DFT results

## 8-formula-unit BaZrO₃ perovskite supercell with 4 Ca substituted for Ba, one quasirandom cell, free-standing (stress-free), SG Pm
r²SCAN+rVV10 results
remark: not checked against measurements
maximum displacement d_max of Ba from its ideal site: 0.10 Å